{"formula": "MgGa5", "sg": "P6/mmm", "xc": "r2SCAN+rVV10", "ρ [g cm⁻³]": 5.37, "energy above the lowest-energy combination of other phases [meV per atom]": 219, "cohesive energy per atom [eV atom⁻¹]": 2.69, "density of states at the Fermi energy [per eV per atom]": 0.37}
{"formula": "tetragonal Pd5TiSi", "sg": "#123", "xc": "DFT-PBEsol", "ρ [g cm⁻³]": 9.83, "energy above the lowest-energy combination of other phases [meV per atom]": -6, "density of states at the Fermi energy [per eV per atom]": 0.32}
{"formula": "cubic Pt7Tm", "sg": "#225", "xc": "DFT-r2SCAN", "ρ [g cm⁻³]": 19.90, "energy above the lowest-energy combination of other phases [meV per atom]": 20, "density of states at the Fermi energy [per eV per atom]": 1.09}
{"formula": "orthorhombic CoZr3", "sg": "#63", "xc": "DFT-r2SCAN", "ρ [g cm⁻³]": 6.93, "energy above the lowest-energy combination of other phases [meV per atom]": 24, "cohesive energy per atom [eV atom⁻¹]": 5.58, "density of states at the Fermi energy [per eV per atom]": 0.99, "experiment": "density 7.07 g/cm³ (PuBr3 (BRe3) type)"}
{"formula": "body-centered tetragonal protactinium", "case": "no spin", "xc": "DFT-r2SCAN", "ρ [g cm⁻³]": 15.67, "cohesive energy per atom [eV atom⁻¹]": 6.37, "density of states at the Fermi energy [per eV per atom]": 2.156, "experiment": "Pa (body-centred tetragonal, I4/mmm): density 15.37 g/cm³ (293 K, X-ray); Pa (tetragonal, I4/mmm): cohesive energy 606.7 kJ/mol, or 6.288 eV per atom (298 K, standard enthalpy of atomisation)"}
{"formula": "orthorhombic Zn3Y2Ge", "sg": "#26", "xc": "DFT-r2SCAN", "ρ [g cm⁻³]": 6.23, "energy above the lowest-energy combination of other phases [meV per atom]": 11, "cohesive energy per atom [eV atom⁻¹]": 3.37, "density of states at the Fermi energy [per eV per atom]": 0.17}
{"formula": "cubic Ga2RhLi", "sg": "#225", "xc": "r2SCAN+rVV10", "ρ [g cm⁻³]": 7.72, "energy above the lowest-energy combination of other phases [meV per atom]": -6, "cohesive energy per atom [eV atom⁻¹]": 3.95, "density of states at the Fermi energy [per eV per atom]": 0.34}
{"formula": "Bi2S2ICl", "sg": "Pmm2", "xc": "r2SCAN+D4", "ρ [g cm⁻³]": 5.59, "energy above the lowest-energy combination of other phases [meV per atom]": 50}
{"formula": "rhombohedral PtBa3", "sg": "#148", "xc": "DFT-r2SCAN", "ρ [g cm⁻³]": 4.83, "energy above the lowest-energy combination of other phases [meV per atom]": -15, "cohesive energy per atom [eV atom⁻¹]": 3.52, "density of states at the Fermi energy [per eV per atom]": 0.46}
{"formula": "hexagonal Au5Ba", "sg": "#191", "xc": "DFT-r2SCAN", "ρ [g cm⁻³]": 13.94, "energy above the lowest-energy combination of other phases [meV per atom]": -38, "cohesive energy per atom [eV atom⁻¹]": 3.65, "density of states at the Fermi energy [per eV per atom]": 0.48}
{"formula": "monoclinic VCrLaCaO6", "sg": "#7", "xc": "r2SCAN+U", "ρ [g cm⁻³]": 5.55, "energy above the lowest-energy combination of other phases [meV per atom]": 11}
{"formula": "tetragonal Nb30Hf6C36F", "sg": "#115", "case": "no spin", "xc": "DFT-r2SCAN", "ρ [g cm⁻³]": 8.56, "cohesive energy per atom [eV atom⁻¹]": 7.61, "density of states at the Fermi energy [per eV per atom]": 0.30}